Computed values

* bond scission of adsorbed Co(CO)(NO) that gives Co(CO)* and NO* on the Si-terminated (111) surface of CoSi₂: rev-vdW-DF2 (remark: the saddle has no imaginary mode on a rigid slab) Co-N distance in the transition state (breaking bond) 2.63 Å, net Bader charge on the adsorbate in the transition state -0.59 e, zero-point correction to the forward barrier 0.00 eV